Formula; Symmetry; Theory; Remark; ΔH_mix relative to Zr4Ta2C5 (C2/m) and Zr4Ta2Si5 (C2/m) [meV atom⁻¹]
Zr4Ta2Si3C2; #5; LDA; doubtful: it includes the strain energy of another functional's geometry; 198.2